Computed values

transition-state theory on optB88-vdW//r2SCAN+rVV10 (no better than guessing on published processes) run on bare C54-TiSi2(001) substrate against an amorphous HfO2 substrate with 6.7 × 10¹⁴ OH/cm², initial uptake of MoO2Cl2 after the inhibitor 3-hexyne (100 Pa; a full layer wherever it stays), at 10 Pa precursor (remark: r2SCAN+rVV10 missed its lab check on sticking probabilities; first steps on ideal surfaces, not a film's selectivity; one patch of a glass that a learned potential made; the limits are for a further step that takes 1 s or no time; the slab has a lower form; this approach missed its lab check on selectivity; uptake on TiSi2(001) may be too high) finished: lower-bound log₁₀ uptake-rate ratio, TiSi2(001)/HfO2, at 550 °C = -5.8, upper bound of the log10 uptake-rate ratio of TiSi2(001) to HfO2 at 550 °C = 0.1